Q: What does r2SCAN meta-GGA give for LuNi4Cd in F-43m?
A: The modulus of elasticity in shear is 72.9 GPa, the tensile modulus is 189 GPa, the Poisson's ratio is 0.30, the density ρ is 10.6 g/cm³, the incompressibility K is 155 GPa and the universal anisotropy index A^U is 0.09.

Task: estimate the r2SCAN meta-GGA result for Pd15Sn4Sb in P4/mmm.
Answer: number of electrons in occupied 4d states per Pd atom 9.4, Pd 4d-band center vs. EF (occupied states) -3.06 eV, number of electrons in occupied 5s states per Sn atom 1.4, Sn 5s-band center vs. EF (occupied states) -7.84 eV, number of electrons in occupied 5p states per Sn atom 2.4 and Sn 5p-band center vs. EF (occupied states) -4.52 eV

Q: What does r2SCAN meta-GGA give for CaMgAl in Pmmn?
A: The ε2 at 0.5 eV excluding the intraband (Drude) term is 32, the ε2 at 0.75 eV excluding the intraband (Drude) term is 21, the ε2 at 1 eV excluding the intraband (Drude) term is 36, the ε2 at 1.25 eV excluding the intraband (Drude) term is 36, the ε2 at 1.5 eV excluding the intraband (Drude) term is 33 and the ε2 at 2 eV excluding the intraband (Drude) term is 14.

Q: What does r2SCAN meta-GGA give for Tl2SrZnF6 in C2/m?
A: The energy above the ground-state hull is 49 meV per atom, the cohesive energy is 4.05 eV per atom, the density ρ is 6.67 g/cm³ and the E_form (SOC) is -2.738 eV per atom.

Task: estimate the r2SCAN+rVV10 result for Fr3LaCl6 in P42/m.
Answer: enthalpy of formation -2.53 eV per atom

Q: What does r2SCAN+rVV10 give for TcI2Cl2 in Immm?
A: The minimum Tc–Cl interatomic distance is 2.32 Å and the minimum Tc–I interatomic distance is 2.68 Å.

Q: What does r2SCAN+rVV10 shifted to the HSE06 gap give for C7H7N3OS in P-1?
A: The long-wavelength limit of the optical refractive index n∞ is 1.85, the ion-clamped dielectric constant is 3.41, the index of refraction at 589 nm is 1.91, the double refraction at long wavelengths is 0.498, the birefringence at a wavelength of 589 nm is 0.570 and the Abbe number Vd is 17.

Task: estimate the r2SCAN meta-GGA result for Ce7Pt3 in P6_3mc.
Answer: absolute value of the spin moment μS at the Ce site (SOC included) 0.97 μ_B

Q: What does r2SCAN+U shifted to the HSE06 gap give for MnSnGeO6 in P4_2nm?
A: The ordinary index no at 589 nm (E ⊥ c) is 2.29 and the refractive index along the c axis at 589 nm is 2.42.

Task: estimate the r2SCAN meta-GGA result for Ba6PtTi5O18 in P3m1.
Answer: 11 component of the elastic stiffness tensor in Voigt notation 243 GPa, 12 component of the elastic stiffness tensor in Voigt notation 88.4 GPa, 13 component of the elastic stiffness tensor in Voigt notation 65.2 GPa, 33 component of the elastic stiffness tensor in Voigt notation 254 GPa, 44 component of the elastic stiffness tensor in Voigt notation 60.9 GPa and 14 component of the elastic stiffness tensor in Voigt notation -4.1 GPa

Q: What does r2SCAN+rVV10 give for digallium triselenide (Ga2Se3) in I4_1md?
A: The conduction-band effective mass is 0.45 mₑ.

Task: estimate the r2SCAN meta-GGA result for Ag5Ga7 in C2/m.
Answer: mean Bader atomic volume of silver 19.9 Å3 and mean Bader atomic volume of gallium 17.1 Å3

Task: estimate the r2SCAN meta-GGA result for MgAg5Al2 in I4/mmm.
Answer: mean imaginary part of the interband dielectric function from 800 to 2500 nm 11

Task: estimate the r2SCAN meta-GGA result for ZrPt6Cu5 in Cmmm.
Answer: calculated energy band gap 0.00 eV

Q: What does r2SCAN+U+rVV10 give for CsTlWBr6 in P-31c?
A: The zz component of the W electric-field-gradient tensor in its principal axis system is 28.9 ×10²¹ V/m², the electric field gradient asymmetry η at the tungsten nucleus is 0.00, the zz component of the Br electric-field-gradient tensor in its principal axis system is 27.0 ×10²¹ V/m², the electric field gradient asymmetry η at the bromine nucleus is 0.32, the Br quadrupolar coupling constant CQ (absolute value) is 202 MHz and the highest zero-field quadrupole resonance frequency of the Br nuclei is 103 MHz.

Task: estimate the r2SCAN+rVV10 result for NaNb2PS10 in C2/c.
Answer: mh* along c 3.4 mₑ, hole effective mass along the b axis 12 mₑ and hole effective mass perpendicular to the bc plane 21 mₑ

Q: What does r2SCAN meta-GGA give for MgNiCuZn in F-43m?
A: The mean Bader atomic volume of magnesium is 5.1 Å3, the mean Bader atomic volume of nickel is 16.6 Å3, the mean Bader atomic volume of copper is 16.0 Å3 and the mean Bader atomic volume of zinc is 14.1 Å3.

Task: estimate the r2SCAN+rVV10 shifted to the HSE06 gap result for CuC12N4H8Br2 in P-1.
Answer: photon energy at which the direct absorption coefficient reaches 1 μm⁻¹ 3.48 eV, calculated onset energy in excess of the band gap Eg 0.50 eV, photon energy at which the direct absorption coefficient reaches 10 μm⁻¹ 4.30 eV, 589 nm absorption coefficient due to k-conserving transitions 0.00 per μm and ideal solar cell efficiency η (thickness L = 0.5 μm, direct absorption) 1.2 %

Q: What does r2SCAN meta-GGA give for Fe8Co2Ge in C2/m?
A: The mean Bader atomic volume of iron is 11.4 Å3, the mean Bader atomic volume of cobalt is 11.8 Å3 and the mean Bader atomic volume of germanium is 14.7 Å3.

Q: What does r2SCAN meta-GGA give for szaibelyite (Mg2[B2O4(OH)](OH))?
A: The energy offset between the first and second valence bands is 0.00 eV.

Task: estimate the r2SCAN meta-GGA result for Zr3SnCN in P-3m1.
Answer: 11 component of the elastic stiffness tensor in Voigt notation 308 GPa, 12 component of the elastic stiffness tensor in Voigt notation 89.8 GPa, 13 component of the elastic stiffness tensor in Voigt notation 107 GPa, 33 component of the elastic stiffness tensor in Voigt notation 294 GPa, 44 component of the elastic stiffness tensor in Voigt notation 108 GPa and 14 component of the elastic stiffness tensor in Voigt notation -1.4 GPa

Q: What does r2SCAN meta-GGA give for RhPd5In2 in Pbam?
A: The abs. cross section per particle volume (small sphere in water, 400–700 nm) is 16 μm²/μm³ and the abs. cross section per particle volume (small sphere in water, 700–1350 nm) is 4.5 μm²/μm³.

Task: estimate the r2SCAN meta-GGA result for Pu2H3Cl in P-3m1.
Answer: ε2 at 0.5 eV excluding the intraband (Drude) term 2.6, ε2 at 0.75 eV excluding the intraband (Drude) term 5.6, ε2 at 1 eV excluding the intraband (Drude) term 8.2, ε2 at 1.25 eV excluding the intraband (Drude) term 10, ε2 at 1.5 eV excluding the intraband (Drude) term 8.9 and ε2 at 2 eV excluding the intraband (Drude) term 8.4

Task: estimate the r2SCAN meta-GGA result for Rb2Cd3ScF12 in R-3m.
Answer: zz component of the Rb electric-field-gradient tensor in its principal axis system 0.96 ×10²¹ V/m², electric field gradient asymmetry η at the rubidium nucleus 0.00, Rb quadrupolar coupling constant CQ (absolute value) 3.10 MHz, highest zero-field quadrupole resonance frequency of the Rb nuclei 1.55 MHz, zz component of the Cd electric-field-gradient tensor in its principal axis system 5.14 ×10²¹ V/m² and electric field gradient asymmetry η at the cadmium nucleus 0.30